First-principles data

According to HSE06 + SOC, electrons as charge carriers in YCuSeS (P3m1, #156) has a thermopower S with 1e+18 carriers/cm³ at 600 K of -748 uV/K, a thermopower S with 1e+19 carriers/cm³ at 600 K of -550 uV/K, a thermopower S with 1e+20 carriers/cm³ at 600 K of -352 uV/K and a thermopower S with 1e+21 carriers/cm³ at 600 K of -157 uV/K. At the r²SCAN + SOC level, electrons as charge carriers in Li2O (P42/mnm, #136) shows a thermopower S with 1e+18 carriers/cm³ at 600 K of -580 uV/K, a thermopower S with 1e+19 carriers/cm³ at 600 K of -383 uV/K, a thermopower S with 1e+20 carriers/cm³ at 600 K of -195 uV/K and a thermopower S with 1e+21 carriers/cm³ at 600 K of -60 uV/K. According to r²SCAN + SOC, electrons as charge carriers in CaAl2Si2-type BaMg2As2 has a thermopower S with 1e+18 carriers/cm³ at 600 K of -618 uV/K, a thermopower S with 1e+19 carriers/cm³ at 600 K of -420 uV/K, a thermopower S with 1e+20 carriers/cm³ at 600 K of -229 uV/K and a thermopower S with 1e+21 carriers/cm³ at 600 K of -78 uV/K. According to HSE06 + SOC, electrons as charge carriers in GeAsTe3 (P-31m, #162) has a thermopower S with 1e+18 carriers/cm³ at 600 K of -378 uV/K, a thermopower S with 1e+19 carriers/cm³ at 600 K of -225 uV/K and a thermopower S with 1e+20 carriers/cm³ at 600 K of -125 uV/K. At the HSE06 + SOC level, electrons as charge carriers in Ag3VO4 (I-42m, #121) shows a thermopower S with 1e+18 carriers/cm³ at 600 K of -534 uV/K, a thermopower S with 1e+19 carriers/cm³ at 600 K of -337 uV/K and a thermopower S with 1e+20 carriers/cm³ at 600 K of -155 uV/K. At the r²SCAN + SOC level, electrons as charge carriers in CaAg2O4 (I41/a, #88) (remark: The undoped crystal's own electrons and holes change the coefficient by 10 μV/K or more up to 10¹⁸ per cm³ at 900 K, and the second set's often at heavier doping and lower temperature too. Those values hang on the gap, and on giving electrons and holes the same relaxation time. r2SCAN usually makes a gap too narrow. HSE06 gives these bands a gap of 2.48 eV) shows a thermopower S with 1e+18 carriers/cm³ at 600 K of -674 uV/K, a thermopower S with 1e+19 carriers/cm³ at 600 K of -476 uV/K, a thermopower S with 1e+20 carriers/cm³ at 600 K of -280 uV/K and a thermopower S with 1e+21 carriers/cm³ at 600 K of -106 uV/K. According to HSE06 + SOC, electrons as charge carriers in ordered CaSe0.5S0.5 (P4/nmm, #129) has a thermopower S with 1e+18 carriers/cm³ at 600 K of -582 uV/K, a thermopower S with 1e+19 carriers/cm³ at 600 K of -384 uV/K, a thermopower S with 1e+20 carriers/cm³ at 600 K of -195 uV/K and a thermopower S with 1e+21 carriers/cm³ at 600 K of -61 uV/K. According to r²SCAN + SOC, electrons as charge carriers in AsS2 (P-1, #2) has a thermopower S with 1e+18 carriers/cm³ at 600 K of -700 uV/K, a thermopower S with 1e+19 carriers/cm³ at 600 K of -502 uV/K, a thermopower S with 1e+20 carriers/cm³ at 600 K of -306 uV/K and a thermopower S with 1e+21 carriers/cm³ at 600 K of -130 uV/K. According to HSE06 + SOC, electrons as charge carriers in SrAg2GeSe2S2 (C2, #5) has a thermopower S with 1e+18 carriers/cm³ at 600 K of -435 uV/K, a thermopower S with 1e+19 carriers/cm³ at 600 K of -249 uV/K and a thermopower S with 1e+20 carriers/cm³ at 600 K of -119 uV/K. At the HSE06 + SOC level, electrons as charge carriers in YBiO4 (C2/c, #15) shows a thermopower S with 1e+18 carriers/cm³ at 600 K of -464 uV/K, a thermopower S with 1e+19 carriers/cm³ at 600 K of -270 uV/K and a thermopower S with 1e+20 carriers/cm³ at 600 K of -106 uV/K. According to HSE06 + SOC, hole-type charge carriers in BaSr2O3 (P-3m1, #164) has a thermopower S with 1e+18 carriers/cm³ at 600 K of 856 uV/K, a thermopower S with 1e+19 carriers/cm³ at 600 K of 658 uV/K, a thermopower S with 1e+20 carriers/cm³ at 600 K of 460 uV/K and a thermopower S with 1e+21 carriers/cm³ at 600 K of 269 uV/K. At the HSE06 + SOC level, hole-type charge carriers in Y2Ti2O5Se2 (I4/mmm, #139) shows a thermopower S with 1e+18 carriers/cm³ at 600 K of 547 uV/K, a thermopower S with 1e+19 carriers/cm³ at 600 K of 349 uV/K, a thermopower S with 1e+20 carriers/cm³ at 600 K of 163 uV/K and a thermopower S with 1e+21 carriers/cm³ at 600 K of 98 uV/K. At the HSE06 + SOC level, electrons as charge carriers in CuC4ONH7Cl (C2/m, #12) shows a thermopower S with 1e+18 carriers/cm³ at 600 K of -735 uV/K, a thermopower S with 1e+19 carriers/cm³ at 600 K of -536 uV/K, a thermopower S with 1e+20 carriers/cm³ at 600 K of -338 uV/K and a thermopower S with 1e+21 carriers/cm³ at 600 K of -143 uV/K. At the r²SCAN + SOC level, hole-type charge carriers in CuAuIn2Se4 (I-42m, #121) (remark: The undoped crystal's own electrons and holes change the coefficient by 10 μV/K or more up to 10¹⁹ per cm³ at 300 K, up to 10²⁰ at 600 K and up to 10²⁰ at 900 K, and the second set's often at heavier doping and lower temperature too. Those values, of which some even have their sign reversed, hang on the gap, and on giving electrons and holes the same relaxation time. r2SCAN usually makes a gap too narrow. HSE06 gives these bands a gap of 0.22 eV) shows a thermopower S with 1e+18 carriers/cm³ at 600 K of -24 uV/K, a thermopower S with 1e+19 carriers/cm³ at 600 K of 20 uV/K, a thermopower S with 1e+20 carriers/cm³ at 600 K of 201 uV/K and a thermopower S with 1e+21 carriers/cm³ at 600 K of 105 uV/K. At the r²SCAN + SOC level, hole-type charge carriers in Ca2PtSnO6 (P21/c, #14) shows a thermopower S with 1e+18 carriers/cm³ at 600 K of 688 uV/K, a thermopower S with 1e+19 carriers/cm³ at 600 K of 491 uV/K, a thermopower S with 1e+20 carriers/cm³ at 600 K of 296 uV/K and a thermopower S with 1e+21 carriers/cm³ at 600 K of 125 uV/K. According to r²SCAN + SOC, hole-type charge carriers in CdBeS2 (Pmc21, #26) has a thermopower S with 1e+18 carriers/cm³ at 600 K of 602 uV/K, a thermopower S with 1e+19 carriers/cm³ at 600 K of 405 uV/K, a thermopower S with 1e+20 carriers/cm³ at 600 K of 217 uV/K and a thermopower S with 1e+21 carriers/cm³ at 600 K of 90 uV/K. At the HSE06 + SOC level, hole-type charge carriers in YSb3S6 (P21/m, #11) shows a thermopower S with 1e+18 carriers/cm³ at 600 K of 614 uV/K, a thermopower S with 1e+19 carriers/cm³ at 600 K of 415 uV/K, a thermopower S with 1e+20 carriers/cm³ at 600 K of 218 uV/K and a thermopower S with 1e+21 carriers/cm³ at 600 K of 43 uV/K. At the HSE06 + SOC level, electrons as charge carriers in BaNb2V2O11 (R-3m, #166) shows a thermopower S with 1e+18 carriers/cm³ at 600 K of -659 uV/K, a thermopower S with 1e+19 carriers/cm³ at 600 K of -462 uV/K, a thermopower S with 1e+20 carriers/cm³ at 600 K of -275 uV/K and a thermopower S with 1e+21 carriers/cm³ at 600 K of -129 uV/K. According to r²SCAN + SOC, electrons as charge carriers in Nb2NiRuSn2 (I-42d, #122) (remark: The undoped crystal's own electrons and holes change the coefficient by 10 μV/K or more up to 10¹⁹ per cm³ at 600 K and up to 10²⁰ at 900 K, and the second set's often at heavier doping and lower temperature too. Those values hang on the gap, and on giving electrons and holes the same relaxation time. HSE06 gives these bands a gap of 0.58 eV) has a thermopower S with 1e+18 carriers/cm³ at 600 K of -108 uV/K, a thermopower S with 1e+19 carriers/cm³ at 600 K of -378 uV/K, a thermopower S with 1e+20 carriers/cm³ at 600 K of -230 uV/K and a thermopower S with 1e+21 carriers/cm³ at 600 K of -86 uV/K. According to r²SCAN + SOC, electrons as charge carriers in struvite-type KMgAsO4·6H2O has a thermopower S with 1e+18 carriers/cm³ at 600 K of -500 uV/K, a thermopower S with 1e+19 carriers/cm³ at 600 K of -304 uV/K and a thermopower S with 1e+20 carriers/cm³ at 600 K of -129 uV/K. According to r²SCAN + SOC, hole-type charge carriers in Sb4Se3 (R-3m, #166) (remark: The undoped crystal's own electrons and holes change the coefficient by 10 μV/K or more up to 10¹⁹ per cm³ at 300 K, up to 10²⁰ at 600 K and up to 10²⁰ at 900 K, and the second set's often at heavier doping and lower temperature too. Those values hang on the gap, and on giving electrons and holes the same relaxation time. r2SCAN usually makes a gap too narrow. HSE06 gives these bands a gap of 0.04 eV) has a thermopower S with 1e+18 carriers/cm³ at 600 K of 24 uV/K, a thermopower S with 1e+19 carriers/cm³ at 600 K of 59 uV/K, a thermopower S with 1e+20 carriers/cm³ at 600 K of 122 uV/K and a thermopower S with 1e+21 carriers/cm³ at 600 K of 32 uV/K. At the HSE06 + SOC level, holes in Cd4Al6O12Te (I-43m) (remark: The holes are so heavy that they may hop rather than move in bands, which the calculation assumes) shows a thermopower S with 1e+18 carriers/cm³ at 600 K of 807 uV/K, a thermopower S with 1e+19 carriers/cm³ at 600 K of 608 uV/K, a thermopower S with 1e+20 carriers/cm³ at 600 K of 410 uV/K and a thermopower S with 1e+21 carriers/cm³ at 600 K of 205 uV/K. According to r²SCAN + SOC, electrons as charge carriers in BiInS (C2/m, #12) (remark: The undoped crystal's own electrons and holes change the coefficient by 10 μV/K or more up to 10¹⁸ per cm³ at 600 K and up to 10¹⁹ at 900 K, and the second set's often at heavier doping and lower temperature too. Those values hang on the gap, and on giving electrons and holes the same relaxation time. r2SCAN usually makes a gap too narrow. HSE06 gives these bands a gap of 0.41 eV) has a thermopower S with 1e+18 carriers/cm³ at 600 K of -147 uV/K, a thermopower S with 1e+19 carriers/cm³ at 600 K of -221 uV/K and a thermopower S with 1e+20 carriers/cm³ at 600 K of -89 uV/K. At the HSE06 + SOC level, holes in K2P2S6 (Immm) shows a thermopower S with 1e+18 carriers/cm³ at 600 K of 683 uV/K, a thermopower S with 1e+19 carriers/cm³ at 600 K of 485 uV/K, a thermopower S with 1e+20 carriers/cm³ at 600 K of 287 uV/K and a thermopower S with 1e+21 carriers/cm³ at 600 K of 100 uV/K.